First-principles data

Lu2MgGe2 (P4/mbm) was studied in r²SCAN with spin–orbit coupling (remark: The undoped crystal's own electrons and holes change the coefficient by 10 μV/K or more up to 10²¹ per cm³ at 300 K, up to 10²¹ at 600 K and up to 10²¹ at 900 K, and the second set's often at heavier doping and lower temperature too. Those values hang on the overlap, and on giving electrons and holes the same relaxation time. r2SCAN can close a real gap. HSE06 gives these bands no gap), where its intrinsic carrier concentration at 300 K equals 1.1e+21 cm⁻³, its intrinsic carrier concentration at 600 K equals 1.2e+21 cm⁻³ and its intrinsic carrier concentration at 900 K equals 1.2e+21 cm⁻³.

chalcopyrite CuGaS2 (I-42d) was studied in r²SCAN with spin–orbit coupling, where its intrinsic carrier concentration at 900 K equals 2e+16 cm⁻³.

SrAg2O2 (I41/amd) was studied in r²SCAN with spin–orbit coupling, where its intrinsic carrier concentration at 900 K equals 4.3e+15 cm⁻³.

Cu2MgGeTe4 (I-42m) was studied in HSE06 with spin–orbit coupling, where its intrinsic carrier concentration at 600 K equals 3.7e+16 cm⁻³ and its intrinsic carrier concentration at 900 K equals 8e+17 cm⁻³.